HfO2/SiO2/Si0.75Ge0.25(001) (channel strained to Si), Ge atom (bonded to 3 Si at 2.38 to 2.48 Å; 2.2 Å from the defect's centre; 3.2 Å into the Si0.75Ge0.25 from the Si0.75Ge0.25/SiO2 interface at the channel's upper face) at a Si vacancy (charge -1; spin moment 1 μB; 1.7 Å into the Si0.75Ge0.25 from the Si0.75Ge0.25/SiO2 interface at the channel's upper face) in a stack by PBEsol ΔSCF on HSE06 geometries (remark: atoms' shifts narrowly missed their lab check; one small model of the interface; the alloy is an ordered stand-in; atoms move off their sites) → Ge 2p ΔBE, initial-state part (with defect minus without, same atom) -0.65 eV, Ge 2p chemical shift due to final-state effects, relative to the same atom in the defect-free system -0.21 eV